## CsVCl$_{6}$ in F$\bar{4}$3m, No. 216
HISS results
atomic volume: 34.5 Å³/atom

## CuCrTe2 in R-3m, at 6 GPa
HSE06 results
remark: doubtful: it relaxed to a cell whose proportions differ from the given one's by over 8%
atomic volume: 24.8 Å³/atom

## YbPt$_{5}$ in P6/mmm, No. 191, +0.8% strain applied along the [0001] axis
r2SCAN results
atomic volume: 18.0 Å³/atom

## Zr2NiSbP in P63/mmc, +3.6% biaxial strain in the (0001) plane
MACE-MPA-0 (machine-learned potential) results
atomic volume: 18.9 Å³/atom

## CsRbOsO$_{4}$ in C2, No. 5
SevenNet-l3i5 (machine-learned potential) results
atomic volume: 29.2 Å³/atom

## IrPtAg2Al4 in P4mm, +1.5% uniaxial strain along [100]
MS-PBEl results
atomic volume: 15.1 Å³/atom

## CoNiP in P4/nmm, No. 129, under biaxial strain of +1.5% in the (100) plane
r2SCAN results
atomic volume: 10.8 Å³/atom

## Mg$_{2}$AgGaTe$_{3}$Se in P1, No. 1
PET-OMat-S (machine-learned potential) results
atomic volume: 31.3 Å³/atom

## Fe$_{3}$Co$_{4}$Ni$_{5}$ in P4/mmm, No. 123
EAM (force field) results
atomic volume: 11.2 Å³/atom

## CoAg6Al in P4/mmm
EAM (force field) results
remark: not the ground state
atomic volume: 16.2 Å³/atom

## Pb₃STeSe in C2/m, (100) plane strained biaxially by -1.2%
r2SCANh results
atomic volume: 29.8 Å³/atom

## V5Pb in Cmmm
HSE06 results
atomic volume: 14.6 Å³/atom

## Hf5TaAlC3 in P3m1
MACE-MPA-0 (machine-learned potential) results
atomic volume: 16.4 Å³/atom

## NiAu$_{2}$ in C2/m, No. 12, at 16 GPa
MACE-MPA-0 (machine-learned potential) results
atomic volume: 14.4 Å³/atom

## In$_{6}$AsSb$_{5}$ in Pmmm, No. 47
PBEsol results
atomic volume: 25.4 Å³/atom

## LuB$_{12}$ in Fm$\bar{3}$m, No. 225
PBEsol+D3(BJ)-ATM results
atomic volume: 7.7 Å³/atom